ordered AlTa0.5Nb0.5O4 (Cm) | DFT-PBE (remark: doubtful: it includes the strain energy of another functional's geometry) | enthalpy of mixing ΔH_mix from the Cmc21 end members AlTaO4 and AlNbO4 1.380 meV per atom